[r2SCAN-D4/SMD//B3LYP-D4 with 12 explicit outer waters] aqueous complexation reaction [Ga(H2O)6]³⁺ + CH3S⁻ = [Ga(CH3S)(H2O)5]²⁺ + H2O, ligand, in any protonation state: methanethiolate (remark: the same calculation in ωB97M-V/SMD missed its lab check; the method's mean absolute error on like measurements is 1.9 log units; a structure keeps a stray imaginary mode): log10 of the complex formation constant at 25 °C = 6.2
[PBEsol (partly with r2SCAN force constants) + T-matrix and Boltzmann transport] α-Al2O3 (R-3c), Au on Al's site, charge +2, no free-carrier scattering, 1e20 defects/cm³, averaged over directions (remark: the same calculation in r2SCAN missed its lab check on dopants that give free carriers; the defect's scattering is probably a little low; may not be converged in the phonon mesh): lattice thermal conductivity (LTC) at T = 200 K = 34.6 W/m·K, lattice thermal conductivity (LTC) at T = 400 K = 18.1 W/m·K, lattice thermal conductivity (LTC) at T = 600 K = 12.8 W/m·K
[harmonic transition-state theory on optB88-vdW//rev-vdW-DF2] the reaction Ti(N(CH3)2)2Cl2* + AlI2* → Ti(N(CH3)2)2Cl* + AlClI2* on Al-terminated Al3Ti(110) (remark: the same calculation in rev-vdW-DF2 missed its lab check on barriers; further bonds break past the saddle): base-10 logarithm of the per-site forward rate constant in s⁻¹ at 200 °C and unit coverages = 7.4, base-10 logarithm of the per-site forward rate constant in s⁻¹ at 300 °C and unit coverages = 8.4, base-10 logarithm of the per-site forward rate constant in s⁻¹ at 400 °C and unit coverages = 9.1, log10(k_rev/s⁻¹) at 300 °C, per site at unit coverages = 7.0
[transition-state theory on rev-vdW-DF2//r2SCAN+rVV10] clean TiN(100) surface, reaction Ru(EtCp)(dmpd) → Ru(dmpd)* + EtCp* (Ru(EtCp)(dmpd) = (2,4-dimethylpentadienyl)(ethylcyclopentadienyl)ruthenium) at a full inhibitor layer of pyridine (bound by pyridine → C5H4N* + ½ H2; 4.5 per nm²), less one molecule per cell,, supercell area 1.78 nm², p_gas = 10 Pa (remark: not checked against measurements; from a constrained structure, not a true saddle; its electronic state is in doubt; the final products' energy is unknown; with estimated vibrations): log10(net TOF / s⁻¹) at 150 °C, without competing reactions = -70.7, log10(net TOF / s⁻¹) at 250 °C, without competing reactions = -57.5, log10(net TOF / s⁻¹) at 350 °C, without competing reactions = -48.4